MgCd2ZnSe4 [P-42m, no. 111]
functional: PBEsol
remark: without LO-TO splitting
highest phonon wavenumber at q = 0 (without LO–TO splitting): 284 cm^-1

K2Sb2Fe2O7 [P-3m1, no. 164]
functional: PBE+U
net magnetization: 0.0 μ_B/atom

CaF2 (calcium difluoride) [Fm-3m, no. 225], -1.5% (110) biaxial strain
functional: GLLB-SC
conduction-band effective mass: 0.62 m₀

Sn6AlGa2N3 [C2/m]
functional: HSE06
E_f: 0.5 eV atom⁻¹

CdO [Fm-3m], -1.5% uniaxial strain along [001]
functional: r²SCAN
E_strained − E_unstrained: 1.394 meV/atom
uniaxial tensile stress (negative in compression): -2.326 GPa

CrCo2Ge [Fm-3m, no. 225]
functional: LDA
cell volume per atom: 11 A^3/atom

Cs4RbCuSb2 [R-3m, no. 166], [1-100] axis strained uniaxially by +1%
functional: HSE06
conduction-band effective mass: 0.20 m₀

C8H10N2 [P2_1/c, no. 14]
functional: r²SCAN+D3(BJ)
hole conductivity effective mass (directional harmonic mean): 1.645 m₀

CrZn [Pm-3m]
functional: PBEsol
average DOS within approximately ±0.4 eV of the Fermi level: 0.798 states/eV per atom
highest spin moment of any atom: 2.943 Bohr magnetons

NpFe2Si2 [I4/mmm, no. 139]
functional: LDA
net magnetization: 0.0 μ_B/atom

Co3Rh5 [P4/mmm, no. 123]
functional: GAM
remark: doubtful
cell volume per atom: 14 A^3/atom

TiSi (titanium monosilicide) [Pm-3m, no. 221]
functional: HSE06
cell volume per atom: 15 A^3/atom

Cr2Pd3Pt3 [Fmmm], spins alternating (001) planes
functional: PBEsol
average DOS within approximately ±0.4 eV of the Fermi level: 1.312 states/eV per atom
highest spin moment of any atom: 2.756 Bohr magnetons

ordered SnS0.8Se1.2 [C2/m, no. 12]
functional: r²SCAN+D3(BJ)
ρ: 5.297 g/cm^3
average nearest-neighbor distance ⟨dNN⟩: 2.624 Å
a-axis length: 13.89 Å
unit-cell parameter b: 3.762 Å
cell length c: 14.36 Å
interaxial angle β in the conventional cell: 92.78 deg

Ag4Mg5Tl [P4/mmm, no. 123], +1.5% (001) biaxial strain
functional: PBEsol
reflectance at 589 nm: 81.20 %
n at 589 nm: 1.150
k (589 nm): 4.454
n at 193 nm: 0.551
k (193 nm): 1.329

Cs2CuNiCl6 [P-3m1, no. 164]
functional: WC
net magnetization: 0.3 μ_B/atom

HNiOCl [Cm, no. 8], parallel (FM) spin order
functional: PBEsol+SOC
highest spin moment of any atom: 1.500 Bohr magnetons
maximum absolute site-resolved orbital moment m_orb: 0.133 Bohr magnetons

AgAu4Sn [F-43m, no. 216]
functional: HSE06
average DOS within approximately ±0.2 eV of the Fermi level: 0.413 states/eV per atom

PuSe (plutonium selenide) [Pm-3m, no. 221]
functional: PBEsol
average DOS within approximately ±0.2 eV of the Fermi level: 2.015 states/eV per atom
Fermi-surface average of vF: 0.977 10⁵ m/s
spin polarisation in the vicinity of the Fermi level: 91.42 %
Voigt–Reuss–Hill shear modulus: 46.02 GPa
E_VRH: 117.3 GPa
c11: 146.5 GPa

Li4HgP2 [R-3m, no. 166]
functional: MACE-MPA-0 (machine-learned potential)
remark: without LO-TO splitting
highest phonon wavenumber at q = 0 (without LO–TO splitting): 356 cm^-1

MgCd4S3Te2 [R3m, no. 160]
functional: MACE-MPA-0+D3(BJ) (machine-learned potential)
cell volume per atom: 29 A^3/atom

Hf2FeIn [P4/mmm]
functional: PBEsol
cell volume per atom: 18 A^3/atom

Ag3InP2O8 [C2/m, no. 12], +3% (001) biaxial strain
functional: PBEsol
remark: doubtful
hole conductivity effective mass (directional harmonic mean): 4.068 m₀

ZrNBr [R-3m]
functional: rev-vdW-DF2
Voigt–Reuss–Hill shear modulus: 23.42 GPa
E_VRH: 60.94 GPa
c11: 164.5 GPa
c12: 70.95 GPa
c13: 15.33 GPa

Ta5Pb2C3 [R-3m, no. 166]
functional: PBEsol
E_f: -0.3 eV atom⁻¹

LaNiAl [C2/m, no. 12]
functional: PBEsol
remark: without LO-TO splitting
highest phonon wavenumber at q = 0 (without LO–TO splitting): 316 cm^-1

V4RhPt [F-43m], +1.2% biaxial strain in the (001) plane
functional: LDA
average DOS within approximately ±0.2 eV of the Fermi level: 0.954 states/eV per atom

Li3TaO4 (trilithium tantalate) [I-43m, no. 217]
functional: PBEsol
50th-percentile optical transition energy: 8.796 eV

CdGaPSe [R3m]
functional: PBEsol
remark: without LO-TO splitting
highest phonon wavenumber at q = 0 (without LO–TO splitting): 323 cm^-1

VPd5Si [P4/mmm], on the lattice of TiPd5Si
functional: LDA
average DOS within approximately ±0.2 eV of the Fermi level: 0.809 states/eV per atom
spin polarisation in the vicinity of the Fermi level: 85.97 %
highest spin moment of any atom: 1.296 Bohr magnetons

C3H20N4O10 [Fmm2, no. 42], pressure: 2 GPa
functional: DD-RSH-CAM
theoretical smallest direct gap: 10.07 eV

Co2Au3In2Bi [Pmm2, no. 25]
functional: MS-PBEl
average DOS within approximately ±0.2 eV of the Fermi level: 0.413 states/eV per atom
spin polarisation in the vicinity of the Fermi level: -25.41 %
highest spin moment of any atom: 1.649 Bohr magnetons